Calculated properties

Ba2LaNbO6(010) surface (C2/m), 6.1 Å film; PBE; mean NN distance: 2.146 angstrom; slab thickness d between the centres of the outermost atoms: 4.993 angstrom; shortest interatomic contact: 1.842 angstrom
Hf2TiSe6 (C2/m), two-dimensional crystal, 2 layers; r²SCAN+D3(BJ); mean NN distance: 2.606 angstrom; thickness excluding van der Waals radii: 9.349 angstrom; mean interlayer spacing ⟨d⟩: 6.173 angstrom
MoW2S3Te3, two-dimensional crystal; PBE; mean NN distance: 2.530 angstrom; thickness excluding van der Waals radii: 3.386 angstrom; unit-cell parameter a: 5.833 angstrom; average distance from Mo to its 6 nearest neighbors: 2.585 angstrom; average distance from W to its 6 nearest neighbors: 2.582 angstrom
chalcopyrite CdSnAs2(110) surface (I-42d), 6.5 Å film; PBEsol; mean NN distance: 2.598 angstrom; slab thickness d between the centres of the outermost atoms: 5.029 angstrom; shortest interatomic contact: 2.535 angstrom
Cd2MgS3(11-20) surface (P3m1), 8.2 Å film; PBEsol; mean NN distance: 2.434 angstrom; slab thickness d between the centres of the outermost atoms: 6.564 angstrom; shortest interatomic contact: 2.377 angstrom
NiCu6(100) surface (C2/m), 8.4 Å film; PBE; mean NN distance: 2.494 angstrom; slab thickness d between the centres of the outermost atoms: 7.567 angstrom; shortest interatomic contact: 2.460 angstrom
CdSnSbBi (R3m), (11-20) surface, 7.0 Å film; PBEsol; mean NN distance: 2.816 angstrom; slab thickness d between the centres of the outermost atoms: 5.341 angstrom; shortest interatomic contact: 2.764 angstrom
CoPdNiSi6(100) surface (Imm2), 5.7 Å film; r2SCAN; mean NN distance: 2.314 angstrom; slab thickness d between the centres of the outermost atoms: 3.933 angstrom; shortest interatomic contact: 2.268 angstrom
HfTa2C3 (I4/mmm), (110) surface, 9.0 Å film; PBEsol; mean NN distance: 2.155 angstrom; slab thickness d between the centres of the outermost atoms: 6.862 angstrom; shortest interatomic contact: 2.051 angstrom
ZrTiO4(100) surface (I-4m2), 7.8 Å film; PBE; mean NN distance: 1.918 angstrom; slab thickness d between the centres of the outermost atoms: 6.645 angstrom; shortest interatomic contact: 1.776 angstrom
ZrMn2 Laves phase(10-10) surface, 4.2 Å film; PBEsol; mean NN distance: 2.447 angstrom; slab thickness d between the centres of the outermost atoms: 3.234 angstrom; shortest interatomic contact: 2.191 angstrom
BaCl2, (110)-oriented film, about 10 Å thick, with Sr for the outermost Ba; PBE; mean NN distance: 2.986 angstrom; thickness excluding van der Waals radii: 7.728 angstrom; dNN between a substituted site and the rest of the film: 2.878 angstrom
PtPdGeSi(100) surface (Pmn21), 7.2 Å film; PBEsol; mean NN distance: 2.401 angstrom; slab thickness d between the centres of the outermost atoms: 5.496 angstrom; shortest interatomic contact: 2.331 angstrom
HfSn2S5Se (Cm), two-dimensional crystal, 2 layers; PBE+D3(BJ); mean NN distance: 2.568 angstrom; thickness excluding van der Waals radii: 9.036 angstrom; mean interlayer spacing ⟨d⟩: 5.912 angstrom
antifluorite Rb2S(111) surface (Fm-3m), 9.0 Å film; r2SCAN; mean NN distance: 3.365 angstrom; slab thickness d between the centres of the outermost atoms: 6.742 angstrom; shortest interatomic contact: 3.363 angstrom
corundum-type In2O3 (R-3c), (0001) surface, 19.3 Å film; PBEsol; mean NN distance: 2.099 angstrom; slab thickness d between the centres of the outermost atoms: 17.14 angstrom; shortest interatomic contact: 1.985 angstrom
GaAl6(100) surface (C2/m), 9.4 Å film; PBEsol; mean NN distance: 2.787 angstrom; slab thickness d between the centres of the outermost atoms: 8.664 angstrom; shortest interatomic contact: 2.772 angstrom
hexagonal LiO (P63/mmc), (11-20) surface, 7.9 Å film; PBE; mean NN distance: 1.752 angstrom; slab thickness d between the centres of the outermost atoms: 6.341 angstrom; shortest interatomic contact: 1.545 angstrom
palladosilicide (Pd2Si), (10-10) face, 5.6 Å film; PBEsol; mean NN distance: 2.390 angstrom; slab thickness d between the centres of the outermost atoms: 4.133 angstrom; shortest interatomic contact: 2.379 angstrom
NiAs-type SnCu(10-10) surface, 3.5 Å film; LDA; mean NN distance: 2.504 angstrom; slab thickness d between the centres of the outermost atoms: 1.813 angstrom; shortest interatomic contact: 2.463 angstrom
NiCuAl (Imm2), (010) surface, 6.6 Å film; PBE; mean NN distance: 2.461 angstrom; slab thickness d between the centres of the outermost atoms: 4.823 angstrom; shortest interatomic contact: 2.424 angstrom
PtNiSi (I-4m2), (100) surface, 5.8 Å film; PBEsol; mean NN distance: 2.329 angstrom; slab thickness d between the centres of the outermost atoms: 3.911 angstrom; shortest interatomic contact: 2.299 angstrom
Al3In2GaTe3Se3, two-dimensional crystal; r2SCAN; mean NN distance: 2.524 angstrom; thickness excluding van der Waals radii: 5.352 angstrom; unit-cell parameter a: 6.913 angstrom; unit-cell parameter b: 6.935 angstrom; average distance from In to its 4 nearest neighbors: 2.754 angstrom; average distance from Al to its 4 nearest neighbors: 2.564 angstrom
CsGeBr2Cl (Cm), (010) surface, 12.0 Å film; r2SCAN; mean NN distance: 2.688 angstrom; slab thickness d between the centres of the outermost atoms: 11.27 angstrom; shortest interatomic contact: 2.323 angstrom